First-principles data

compound & symmetry & case & theory & remark & result & experiment \\
\hline
zinc blende beryllium telluride & - & temperature: 300 & HSE06 & - & lattice thermal conductivity in its best direction at 300 K by the Boltzmann equation in HSE06 87.16 W/(m K); mean lattice thermal conductivity with one isotope of each element at 300 K by the Boltzmann equation in HSE06 189.99 W/(m K); share of the heat-carrying phonons' scattering that is by four-phonon collisions at 300 K by the Boltzmann equation in HSE06 10.4 %; free path beyond which half of the heat is carried at 300 K by the Boltzmann equation in HSE06 186.3 nm; lattice thermal conductivity along a at 300 K by the Boltzmann equation in HSE06 87.16 W/(m K); lattice thermal conductivity along b at 300 K by the Boltzmann equation in HSE06 87.16 W/(m K) & - \\
Li2YScC2 & P-4m2 & temperature: 300 & HSE06 & - & lattice thermal conductivity in its best direction at 300 K by the Boltzmann equation in HSE06 22.40 W/(m K); mean lattice thermal conductivity with one isotope of each element at 300 K by the Boltzmann equation in HSE06 21.99 W/(m K); share of the heat-carrying phonons' scattering that is by four-phonon collisions at 300 K by the Boltzmann equation in HSE06 8.8 %; free path beyond which half of the heat is carried at 300 K by the Boltzmann equation in HSE06 58.6 nm; lattice thermal conductivity along a at 300 K by the Boltzmann equation in HSE06 22.40 W/(m K); lattice thermal conductivity along b at 300 K by the Boltzmann equation in HSE06 22.40 W/(m K) & - \\
zinc(II) oxide & No. 216 & temperature: 300, grain: 20 & HSE06 & - & lattice thermal conductivity in its best direction at 300 K by the Boltzmann equation in HSE06 59.80 W/(m K); mean lattice thermal conductivity with one isotope of each element at 300 K by the Boltzmann equation in HSE06 67.10 W/(m K); share of the heat-carrying phonons' scattering that is by four-phonon collisions at 300 K by the Boltzmann equation in HSE06 11.3 %; free path beyond which half of the heat is carried at 300 K by the Boltzmann equation in HSE06 154.0 nm; lattice thermal conductivity along a at 300 K by the Boltzmann equation in HSE06 59.80 W/(m K); lattice thermal conductivity along b at 300 K by the Boltzmann equation in HSE06 59.80 W/(m K) & ZnO (wurtzite, P63mc): thermal conductivity = 60 W/(m K) (in the basal plane) \\
Ba3SiTe4Br2 & Cmc21 & temperature: 300 & HSE06 & - & lattice thermal conductivity in its best direction at 300 K by the Boltzmann equation in HSE06 0.87 W/(m K); mean lattice thermal conductivity with one isotope of each element at 300 K by the Boltzmann equation in HSE06 0.66 W/(m K); share of the heat-carrying phonons' scattering that is by four-phonon collisions at 300 K by the Boltzmann equation in HSE06 8.5 %; free path beyond which half of the heat is carried at 300 K by the Boltzmann equation in HSE06 24.9 nm; lattice thermal conductivity along a at 300 K by the Boltzmann equation in HSE06 0.53 W/(m K); lattice thermal conductivity along b at 300 K by the Boltzmann equation in HSE06 0.56 W/(m K) & - \\
CuMg5O6 & Pmma & temperature: 300 & HSE06 & without scattering by spins & lattice thermal conductivity in its best direction at 300 K by the Boltzmann equation in HSE06 24.11 W/(m K); mean lattice thermal conductivity with one isotope of each element at 300 K by the Boltzmann equation in HSE06 22.54 W/(m K); lattice thermal conductivity along a at 300 K by the Boltzmann equation in HSE06 24.11 W/(m K); lattice thermal conductivity along b at 300 K by the Boltzmann equation in HSE06 17.58 W/(m K); lattice thermal conductivity along c at 300 K by the Boltzmann equation in HSE06 23.31 W/(m K) & - \\
wurtzite aluminum nitride & No. 186 & temperature: 300 & HSE06 & - & lattice thermal conductivity in its best direction at 300 K by the Boltzmann equation in HSE06 343.50 W/(m K); mean lattice thermal conductivity with one isotope of each element at 300 K by the Boltzmann equation in HSE06 333.32 W/(m K); share of the heat-carrying phonons' scattering that is by four-phonon collisions at 300 K by the Boltzmann equation in HSE06 2.1 %; free path beyond which half of the heat is carried at 300 K by the Boltzmann equation in HSE06 259.9 nm; lattice thermal conductivity along a at 300 K by the Boltzmann equation in HSE06 343.50 W/(m K); lattice thermal conductivity along b at 300 K by the Boltzmann equation in HSE06 343.50 W/(m K) & thermal conductivity = 2.85 W/(cm K), or 285 W/(m K) (wurtzite, 300 K, highest measured value) \\
MgNiO2 & R-3m & temperature: 300 & HSE06 & without scattering by spins & lattice thermal conductivity in its best direction at 300 K by the Boltzmann equation in HSE06 26.07 W/(m K); mean lattice thermal conductivity with one isotope of each element at 300 K by the Boltzmann equation in HSE06 25.90 W/(m K); lattice thermal conductivity along a at 300 K by the Boltzmann equation in HSE06 26.07 W/(m K); lattice thermal conductivity along b at 300 K by the Boltzmann equation in HSE06 26.07 W/(m K); lattice thermal conductivity along c at 300 K by the Boltzmann equation in HSE06 21.54 W/(m K) & - \\
CuMnF$_6$ & No. 2 & temperature: 300 & HSE06 & without scattering by spins & lattice thermal conductivity in its best direction at 300 K by the Boltzmann equation in HSE06 4.54 W/(m K); mean lattice thermal conductivity with one isotope of each element at 300 K by the Boltzmann equation in HSE06 3.46 W/(m K); lattice thermal conductivity along a at 300 K by the Boltzmann equation in HSE06 3.35 W/(m K); lattice thermal conductivity along b at 300 K by the Boltzmann equation in HSE06 3.42 W/(m K); lattice thermal conductivity along c at 300 K by the Boltzmann equation in HSE06 4.51 W/(m K) & - \\
ZnWN2 & P3m1 & temperature: 300, grain: 100 & HSE06 & - & lattice thermal conductivity in its best direction at 300 K by the Boltzmann equation in HSE06 33.56 W/(m K); mean lattice thermal conductivity with one isotope of each element at 300 K by the Boltzmann equation in HSE06 27.28 W/(m K); share of the heat-carrying phonons' scattering that is by four-phonon collisions at 300 K by the Boltzmann equation in HSE06 7.8 %; free path beyond which half of the heat is carried at 300 K by the Boltzmann equation in HSE06 47.1 nm; lattice thermal conductivity along a at 300 K by the Boltzmann equation in HSE06 33.56 W/(m K); lattice thermal conductivity along b at 300 K by the Boltzmann equation in HSE06 33.56 W/(m K) & - \\
cristobalite-type boron arsenate & - & temperature: 300 & HSE06 & - & lattice thermal conductivity in its best direction at 300 K by the Boltzmann equation in HSE06 45.13 W/(m K); mean lattice thermal conductivity with one isotope of each element at 300 K by the Boltzmann equation in HSE06 41.92 W/(m K); share of the heat-carrying phonons' scattering that is by four-phonon collisions at 300 K by the Boltzmann equation in HSE06 14.1 %; free path beyond which half of the heat is carried at 300 K by the Boltzmann equation in HSE06 79.8 nm; lattice thermal conductivity along a at 300 K by the Boltzmann equation in HSE06 45.13 W/(m K); lattice thermal conductivity along b at 300 K by the Boltzmann equation in HSE06 45.13 W/(m K) & - \\
wurtzite beryllia & - & - & HSE06 & - & lattice thermal conductivity in its best direction at 300 K by the Boltzmann equation in HSE06 390.34 W/(m K) & - \\
LiVO$_2$ & No. 12 & temperature: 300 & HSE06 & without scattering by spins & lattice thermal conductivity in its best direction at 300 K by the Boltzmann equation in HSE06 12.29 W/(m K); mean lattice thermal conductivity with one isotope of each element at 300 K by the Boltzmann equation in HSE06 9.68 W/(m K); lattice thermal conductivity along a at 300 K by the Boltzmann equation in HSE06 11.41 W/(m K); lattice thermal conductivity along b at 300 K by the Boltzmann equation in HSE06 12.29 W/(m K); lattice thermal conductivity along c at 300 K by the Boltzmann equation in HSE06 5.73 W/(m K) & - \\
As$_2$TeO$_8$ & No. 14 & temperature: 300 & HSE06 & - & lattice thermal conductivity in its best direction at 300 K by the Boltzmann equation in HSE06 22.98 W/(m K); mean lattice thermal conductivity with one isotope of each element at 300 K by the Boltzmann equation in HSE06 15.60 W/(m K); share of the heat-carrying phonons' scattering that is by four-phonon collisions at 300 K by the Boltzmann equation in HSE06 5.8 %; free path beyond which half of the heat is carried at 300 K by the Boltzmann equation in HSE06 46.3 nm; lattice thermal conductivity along a at 300 K by the Boltzmann equation in HSE06 22.18 W/(m K); lattice thermal conductivity along b at 300 K by the Boltzmann equation in HSE06 10.39 W/(m K) & - \\
LiGa$_3$Al$_6$SnAs$_{10}$ & No. 160 & temperature: 300 & HSE06 & - & lattice thermal conductivity in its best direction at 300 K by the Boltzmann equation in HSE06 23.21 W/(m K); mean lattice thermal conductivity with one isotope of each element at 300 K by the Boltzmann equation in HSE06 16.62 W/(m K); share of the heat-carrying phonons' scattering that is by four-phonon collisions at 300 K by the Boltzmann equation in HSE06 12.2 %; free path beyond which half of the heat is carried at 300 K by the Boltzmann equation in HSE06 81.5 nm; lattice thermal conductivity along a at 300 K by the Boltzmann equation in HSE06 23.21 W/(m K); lattice thermal conductivity along b at 300 K by the Boltzmann equation in HSE06 23.21 W/(m K) & - \\
scandium aluminate & No. 160 & - & HSE06 & - & lattice thermal conductivity in its best direction at 300 K by the Boltzmann equation in HSE06 23.00 W/(m K) & - \\
3R-copper scandium oxide & - & temperature: 300 & HSE06 & - & lattice thermal conductivity in its best direction at 300 K by the Boltzmann equation in HSE06 47.16 W/(m K); mean lattice thermal conductivity with one isotope of each element at 300 K by the Boltzmann equation in HSE06 33.23 W/(m K); share of the heat-carrying phonons' scattering that is by four-phonon collisions at 300 K by the Boltzmann equation in HSE06 10.0 %; free path beyond which half of the heat is carried at 300 K by the Boltzmann equation in HSE06 120.0 nm; lattice thermal conductivity along a at 300 K by the Boltzmann equation in HSE06 24.99 W/(m K); lattice thermal conductivity along b at 300 K by the Boltzmann equation in HSE06 24.99 W/(m K) & - \\